Calculated properties

Calculations on Zn4Ba3Ge4 (Immm) with DFT (r2SCAN) yield a L* value of 76, a CIE 1976 a* coordinate of -1, a colour coordinate b* of 0.00 and a C* value in CIELAB color space of 1.
With DFT (r2SCAN), we obtain for CuNiBa2As2 (P-6m2) a L* value of 65, a CIE 1976 a* coordinate of -4, a colour coordinate b* of 9 and a C* value in CIELAB color space of 10.